DFT results

Formula	Theory	Remark	Reaction energy relative to isolated adsorbed species, without coadsorbate interactions [eV]
surface reaction CH2CH(CH2)O* + O* ⟶ CH2CH(CH)O* + OH* on the Mo(111) slab	rev-vdW-DF2	not checked against measurements	0.44